Computed values

Crystal  Space group  System  Theory  Remark  Result  measured
H4FeMnO4  P2/m  Al substituting for Mn (Al_Mn), 1 of 4 replaced  r2SCAN+rVV10  not the ground state; doubtful: it includes the strain energy of another functional's geometry  substitutional energy -1.26 eV  -
CsRbPtCl3Br3  R3m  -  r2SCAN+D3(BJ)  -  average ε_∞ 3.112  -
Sn2SiGeO8  Immm  -  DFT-LDA  -  m_h* (harmonic average over directions) 1.333 mₑ  -
InGaSe2 (indium gallium selenide)  P3m1  -  HSE06@PBE  -  theoretical minimum direct energy gap 0.996 eV  -
indium monotelluride  R3m  freestanding sheet, 1-layer  r2SCAN+rVV10  doubtful: it includes the strain energy of another functional's geometry  E_f -0.38 eV per atom  -
Sn2Si3Ge5  Cm  neutral vacancy on the Si sublattice (V_Si) (next to 4 Ge), supercell size: 30 atoms  PBE+D3(BJ)  -  mean density of states in a window of roughly ±0.4 eV centred on E_F 0.236 states/eV per atom  -
MgFe2O3  -  (001) film, about 13 Å thick, with Ni for the outermost Fe  PBE+D2  doubtful  mean density of states in a window of roughly ±0.2 eV centred on E_F 0.427 states/eV per atom; spin polarization around the Fermi energy -4.84 %; maximum local spin moment 3.365 μ_B  -
Y-Pt-Ga compound YPtGa3  I-4m2  neutral interstitial O atom (O_i), vs. pure elements, 25 atoms/cell  DFT (PBE)  doubtful: it includes the strain energy of another functional's geometry  formation enthalpy -2.26 eV  -
Hf4CN3  Pm-3m  -  DFT (PBE)  -  density 13.43 g/cc; avg. NN distance r_NN 2.281 angstrom; lattice constant a 4.562 angstrom; average nearest-neighbor distance around N (CN = 6) 2.281 angstrom; average nearest-neighbor distance around C (CN = 6) 2.281 angstrom  -
6R-CaSi2  R-3m  neutral Si interstitial, 24-atom cell  r2SCAN meta-GGA  -  displacement d_max of the most displaced host atom 1.348 angstrom  -
Zn2TiO4  P4322  neutral H interstitial, 28-atom cell, from the pure elements  r2SCAN meta-GGA  -  formation enthalpy 1.32 eV  -
zirconium titanate(100) surface  C2  7.3 Å thick  DFT (PBE)  -  ionization energy 7.61 eV  -
zirconia  Ccce  N substituting for O (N_O), 6.25% N doping, -3.6% biaxial strain in the (110) plane  RPBE  -  total spin magnetic moment of the cell 1 μ_B; maximum local spin moment 0.612 μ_B  -
quartz (silica)  P3_221  (0001) slab, 7.3 Å thick  HSE06@PBE  -  theoretical band gap 5.54 eV  bulk SiO2 (quartz, P3121): band gap = 9.0 eV (approximate)
Al5P4As  Imm2  -  r2SCAN meta-GGA  -  theoretical band gap 1.76 eV  -
Hf-Zr-Ga compound HfZrGa  Ima2  -  PW91  -  mean density of states in a window of roughly ±0.4 eV centred on E_F 0.985 states/eV per atom  -
anhydrite-type NaO4Cl  -  -  HSE06@PBE  -  theoretical band gap 7.80 eV  -
Cd2SSe(11-20) surface  P3m1  8.4 Å thick  HSE06@PBE  -  theoretical minimum direct energy gap 2.574 eV  -
SnPt3S6Se2  P3m1  I substituting for Se (I_Se) (site 2 of 2), 1 of 6 replaced  PET-OMat-S+D3(BJ) (machine-learned potential)  -  substitutional energy 0.59 eV  -
ZrTi2N3 (zirconium titanium nitride)  Immm  (010) slab, 8.8 Å thick  PET-OMat-S (machine-learned potential)  -  surface energy 1.10 J/m²  -
CdZnO2  Cmmm  -  DFT (PBEsol)  -  lattice constant a 7.912 angstrom; unit-cell edge length b 8.734 angstrom; c 3.378 angstrom; density 5.970 g/cc; avg. NN distance r_NN 2.020 angstrom; average nearest-neighbor distance around Cd (CN = 4) 2.194 angstrom  -
Cu-Zn compound CuZn  R-3m  (11-20) slab, 5.3 Å thick  DFT (PBEsol)  -  avg. NN distance r_NN 2.460 angstrom; distance between the top and bottom atomic planes of the slab 3.918 angstrom; shortest interatomic distance 2.417 angstrom  -
CoNi3H4  Pm-3m  -  vdW-DF-cx  -  theoretical band gap 0.00 eV  -
half-Heusler TiPtGe(110) surface  -  8.5 Å thick  DFT (PBE)  -  surface energy 1.88 J/m²  -
CsCNS(100) surface  Pnma  12.3 Å thick  PET-OMAD-S (machine-learned potential)  -  surface energy 0.10 J/m²  -
3C-SiC  F-43m  In substituting for Si, 1 in 27  r2SCAN meta-GGA  -  maximum local spin moment 0.088 μ_B  -
tin carbide  P6_3mc  neutral vacancy on the C sublattice (V_C) (site 1 of 2), supercell size: 32 atoms  DFT (PBEsol)  -  mean outward relaxation of the nearest neighbours around the defect -0.064 angstrom; displacement d_max of the most displaced host atom 0.107 angstrom  -
iron(II) sulfide  P4/nmm  freestanding sheet, 1-layer  rev-vdW-DF2  -  avg. NN distance r_NN 2.166 angstrom; height difference Δz between the highest and lowest atoms 2.466 angstrom; lattice constant a 3.561 angstrom  -
SrCaTi2O6 (strontium calcium titanium oxide)  I-42m  (100) slab, 10.8 Å thick  DFT (PBEsol)  -  ionization energy 6.33 eV  -
Ti2NBr  P-6m2  -  DFT (PBE)  -  Debye temperature derived from elastic moduli 535.3 K  -
theta-tantalum nitride  P-6m2  Hf substituting for Ta (Hf_Ta), 1 of 18 replaced  r2SCAN meta-GGA  -  lattice constant a 2.947 angstrom; c 2.891 angstrom; mean dopant-site bond length (CN = 6) 2.258 angstrom; lattice volume change on a per-atom basis 0.512 %  -
Zn2SiGeP4  I-4  -  DFT (PBE)  -  effective mass of electrons 0.48 mₑ  -